Calculated properties

Formula & Space group & Theory & Formation energy [eV/atom] \\
\hline
Co2RhAl3 & P-3m1 & DFT-PBE & -0.74 \\